Calculated properties

| Crystal | Symmetry | Method | Remark | Largest atomic spin magnetic moment [μB] |
|---|---|---|---|---|
| KNaEuNbO5 | P4/nmm | HSE06 | - | 6.003 |
| BaMo2F8 | Immm | HSE06 | not the ground state | 1.936 |